Mo2SSeTe2 (space group #12), atomically thin sheet, layer number N = 1
functional: evGW0@r2SCAN
computed bandgap: 2.27 eV

AgCu2PS4 (space group #31), substitutional lead on the copper site, on 1 of 8 sublattice sites
functional: HSE12
remark: doubtful
computed max. energy gap near E_F: 1.102 eV

clinopyroxene CaFeGe2O6(001) slab, thickness t = 7.8 Å
functional: HSE06
remark: doubtful: this k-mesh is coarse for a metal
EA: 2.76 eV

LaGa3Al (space group I4mm), (100) surface, 11.2 Å film
functional: rMS-RPBEl
work function φ: 3.65 eV

MgVN2(11-20) slab (space group #166), thickness t = 7.2 Å
functional: r2SCAN+D3(BJ)-ATM
remark: doubtful: it includes the strain energy of another functional's geometry
surface energy σ: 2.46 J/m²

Sc2In3N5 (space group R3m)
functional: PBEsol
reciprocal of the direction-averaged inverse hole effective mass: 0.471 m_0
G_VRH: 47.31 GPa
aggregate Young's modulus Y (VRH): 127.6 GPa
elastic constant C11: 229.7 GPa
elastic constant C12: 111.5 GPa

Ni7Cu2(11-20) slab (space group #162), thickness t = 4.3 Å
functional: LDA
remark: doubtful: it includes the strain energy of another functional's geometry
surface energy σ: 2.71 J/m²

Zr2TaSe5Te (space group Cm)
functional: vdW-DF3-opt1
enthalpy of formation: -1.12 eV atom⁻¹